DFT results

## interstitial H in amorphous InGaZnO4 of low density (5.24 g/cm³)
DFT (r2SCAN) results
remark: a learned potential made the glass; not checked against measurements; the RPA puts such levels lower in energy
standard deviation over sites of the transition level (+1/-1, counting only the hydride at -1): 0.18 eV

## Tl-doped β-Ga₂O₃ (C2/m, 4.17% of Ga sites substituted, 1.6×10²¹ cm⁻³), periodic array of neutral dopants, site beside 6 O, at the undoped r2SCAN lattice, site symmetry m, no spin-orbit coupling
DFT (r2SCAN) results
remark: not checked against measurements
shift of the valence band edge on doping (aligned at the host's cores): 0.014 eV
spectral weight kept by the valence band edge: 81 %
share of the valence band edge on Tl: 2.3 %
shift of the conduction band edge on doping (aligned at the host's cores): -0.143 eV
spectral weight kept by the conduction band edge: 96 %
share of the conduction band edge on Tl: 9.4 %

## Sc3Rh5B2 [P4/mbm], r2SCAN structure
DFT (r2SCAN) results
ballistic conductance per area (across the (001) plane): 0.568 ×10¹⁵ S/m²
ballistic conductance per area (across the (100) plane): 0.298 ×10¹⁵ S/m²
ballistic conductance per area (across the (110) plane): 0.272 ×10¹⁵ S/m²
ballistic conductance per area (across the (101) plane): 0.560 ×10¹⁵ S/m²
ballistic conductance per area (across the (111) plane): 0.552 ×10¹⁵ S/m²

## [Fe(CN)(H₂O)₅]⁺(aq) + CN⁻(aq) ⇌ [Fe(CN)₂(H₂O)₄](aq) + H₂O, ligand, in any protonation state: cyanide
PBE0-D3(BJ)/SMD//B3LYP-D4 with no outer waters results
remark: the same calculation in ωB97M-V/SMD missed its lab check; the method's mean absolute error on like measurements is 8.8 log units
log10 of the binding constant at 25 °C: 8.5

## clean arsenic-terminated silicon (001) surface, 2×1, reaction Ga (adatom) + As (top layer) → Ga (top layer) + As (adatom) (incorporation of an adatom), 2.36 nm² cell
r²SCAN+rVV10 results
mean length of the Ga atom's bonds to the host (as an adatom): 2.69 Å
mean length of the Ga atom's bonds to the host (in the top layer): 2.54 Å

## reaction Hf(N(CH3)2)(NH)* → Hf(HN(CH3)2)N* on Hf/N-terminated HfN(100)
RPBE//rev-vdW-DF2 results
remark: this method puts whole depositions too far uphill; the program warned about an electronic state
reaction energy (each species adsorbed separately): 0.94 eV

## Si(100)-(2×1), with one H on each dimer atom, inhibitor layer of 3-hexyne (bound by hexyne + H* → C6H11*), 1.18 nm² cell
ωB97M-V//r²SCAN+rVV10 results
remark: r2SCAN+rVV10 missed its lab check on layers' densities and losses; this layer may not form
saturation coverage (until sites run out or further molecules gain over 0.5 eV less than the first): 3.4 molecules per nm²

## Mg-doped rutile TiO₂ with 1 Mg replacing Ti and 1 O vacancy per 8 formula units, lowest arrangement found, (001) film at +2% biaxial strain, space group Cm, the ideal rutile cell's axes a ≤ b
DFT (LDA) results
remark: the same calculation in r2SCAN+rVV10 missed its lab check; functionals disagree on whether it's polar; r2SCAN+rVV10 missed a lab check of how strain shifts anatase's soft mode; undoped rutile TiO2 comes out much too soft
soft-mode frequency along a: 82 cm-1
soft-mode frequency along b: 82 cm-1
soft-mode frequency along c: 98 cm-1
soft-mode share of the ionic permittivity along a: 0.21
soft-mode share of the ionic permittivity along b: 0.21
soft-mode share of the ionic permittivity along c: 0.14

## gas-phase reaction Hf(MeCp)2Me(OMe) + NH3 → Hf(MeCp)2(NH2)(OMe) + CH4
ωB97M-V//PBE0-D3(BJ) results
remark: not checked against measurements
reaction enthalpy at 298 K: -89.4 kJ/mol
Gibbs energy of reaction at 298 K and 1 bar: -86 kJ/mol
Gibbs energy of reaction at 500 K and 1 bar: -84 kJ/mol
Gibbs energy of reaction at 700 K and 1 bar: -82 kJ/mol

## cleavage of the IrHCl–Cl bond in gas-phase IrHCl₂
PBE0-D3(BJ)//ωB97X-D3(BJ) results
remark: not checked against measurements
bond dissociation energy at 0 K: 3.86 eV

## ZB GaAs, Mn dopant on a Ga site (Mn_Ga), in its lowest form at each charge
DD-r²SCAN results
lowest principal value of the elastic dipole (positive if it expands the crystal) (charge 0): -2.8 eV
middle principal value of the elastic dipole (positive if it expands the crystal) (charge 0): 3.8 eV
highest principal value of the elastic dipole (positive if it expands the crystal) (charge 0): 3.8 eV

## gaseous Si(allyl)H3⁺, doublet, cation of: (allyl)silane
ωB97X-D3(BJ) results
largest H-Si-allyl angle: 127 degrees